Relaxed structures from a DFT study of Al on Zr's site next to W on Hf's site in HfZrO4 (Pc); polar orthorhombic phase, Hf and Zr in alternate (001) planes

They can include metastable forms, forms that only their symmetry keeps from distorting, and reference structures, such as a clean host or a free molecule. Many lattices were held, and may come from another functional. Learned potentials proposed many of the starting structures, and made any amorphous part.

A supercell with the defect (1 Al, 23 Hf, 96 O, 1 W and 23 Zr atoms, net moment 1 μB), relaxed in HSE06:
144
Lattice="-5.2731 -10.1022 5.0861 -5.25 5.0511 -10.1482 5.2808 -5.0511 -10.1641" pbc="T T T"
Al -0.225 -1.45 -17.426
O -1.359 0.049 -16.588
O -1.402 -4.883 -16.473
O -0.701 -2.254 -15.876
Hf -2.452 -6.243 -15.216
Hf 0.202 -3.926 -15.188
Hf -2.45 -1.175 -15.226
O -3.806 -5.218 -13.956
O -1.186 0.177 -14.013
O -1.178 -4.899 -13.946
O -3.81 -0.181 -13.946
O -4.573 -7.889 -13.549
O -1.919 -7.255 -13.433
O -4.548 -2.863 -13.42
O 0.713 -2.891 -13.393
O -1.926 -2.18 -13.415
Zr -2.77 -8.95 -12.714
Zr -5.413 -6.237 -12.685
Zr -0.132 -6.248 -12.665
Zr -2.775 -3.863 -12.669
Zr 2.497 -3.863 -12.685
Zr -0.157 -1.195 -12.703
Zr -2.785 1.194 -12.681
O -4.111 -10.418 -11.566
O -1.421 -9.932 -11.418
O -4.04 -5.245 -11.397
O 1.245 -5.23 -11.4
O -1.411 -4.886 -11.397
O 3.903 -4.856 -11.441
O -4.047 -0.144 -11.372
O -1.409 0.178 -11.432
O -3.373 -7.949 -10.934
O -5.989 -7.305 -10.908
O -0.721 -7.264 -10.874
O 1.928 -2.855 -10.871
O -3.351 -2.841 -10.874
O -5.982 -2.196 -10.858
O -0.718 -2.196 -10.876
O -3.35 2.23 -10.866
Hf -2.441 -11.302 -10.171
Hf -5.078 -9.009 -10.237
Hf -2.454 -6.258 -10.151
Hf 0.207 -8.917 -10.135
Hf 2.885 -6.201 -10.112
Hf -5.074 -3.872 -10.138
Hf 0.194 -3.873 -10.144
Hf -2.451 -1.154 -10.139
Hf -5.071 1.251 -10.071
O -3.823 -10.294 -8.955
O 4.048 -4.63 -9.046
O -1.167 -9.939 -8.891
O -3.806 -5.23 -8.884
O 1.458 -5.228 -8.874
O -6.437 -4.889 -8.889
O -1.186 -4.885 -8.888
O -3.819 -0.112 -8.859
O -6.45 0.21 -8.856
O -1.182 0.184 -8.91
O -4.538 -7.937 -8.403
O -1.905 -7.26 -8.372
O 0.712 -2.872 -8.354
O -1.928 -2.174 -8.354
O -1.913 -12.278 -8.333
O 0.755 -7.9 -8.349
O -7.184 -7.231 -8.341
O 3.455 -7.12 -8.266
O -4.549 -2.856 -8.348
O -7.184 -2.177 -8.344
O -4.571 2.31 -8.235
Zr -0.124 -11.298 -7.611
Zr -2.784 -8.94 -7.63
Zr 2.513 -8.87 -7.604
Zr -5.395 -6.266 -7.621
Zr -0.144 -6.227 -7.608
Zr -8.056 -3.859 -7.602
Zr -2.778 -3.865 -7.605
Zr 2.516 -3.867 -7.613
Zr -5.421 -1.18 -7.587
Zr -0.153 -1.18 -7.626
Zr -2.807 1.247 -7.58
O -4.048 -10.288 -6.366
O -1.406 0.181 -6.353
O 1.223 -10.279 -6.333
O -1.406 -9.985 -6.332
O -9.361 -5.174 -6.335
O -4.043 -5.236 -6.329
O 1.224 -5.232 -6.323
O -6.685 -4.873 -6.335
O -1.409 -4.877 -6.328
O -4.046 -0.201 -6.313
O -3.34 -7.912 -5.826
O 1.917 -7.906 -5.798
O -5.969 -7.261 -5.815
O -0.718 -7.265 -5.814
O -8.663 -2.853 -5.814
O -3.348 -2.854 -5.795
O 1.934 -2.882 -5.786
O -6.002 -2.214 -5.794
O -0.713 -2.198 -5.808
O -0.69 -12.409 -5.73
O -3.331 2.144 -5.725
Hf -2.449 -11.299 -5.05
Hf -5.076 -8.937 -5.085
Hf 0.186 -8.925 -5.067
Hf -7.682 -6.224 -5.07
Hf -2.445 -6.237 -5.065
Hf -5.069 -3.876 -5.064
Hf 0.183 -3.871 -5.068
Hf -2.443 -1.17 -5.083
W 0.194 -14.024 -5.032
O -9.003 -5.021 -4.002
O -3.825 -10.275 -3.835
O -1.187 -9.916 -3.812
O -3.798 -5.222 -3.797
O -6.408 -4.89 -3.803
O -1.181 -4.874 -3.8
O -3.817 -0.197 -3.789
O -1.191 0.182 -3.832
O -4.551 -7.918 -3.294
O -7.19 -7.203 -3.274
O -1.919 -7.235 -3.275
O -4.554 -2.871 -3.255
O 0.708 -2.863 -3.28
O -1.921 -2.177 -3.282
O -1.971 -12.216 -3.216
Zr -0.161 -1.172 -2.551
Zr -2.779 -8.918 -2.537
Zr -5.394 -6.237 -2.523
Zr -0.148 -6.224 -2.505
Zr -2.77 -3.851 -2.51
O -4.039 -10.29 -1.265
O -1.409 -9.925 -1.253
O -4.054 -5.213 -1.236
O -1.422 -4.863 -1.233
O -3.361 -7.89 -0.745
O -5.995 -7.264 -0.736
O -3.337 -2.831 -0.679
O -0.728 -2.187 -0.735
Hf -2.445 -11.293 0.002
Hf -5.084 -8.932 -0.009
Hf -2.458 -6.221 0.016
O -3.827 -10.284 1.264
O -3.818 -5.213 1.288
O -4.558 -7.904 1.761
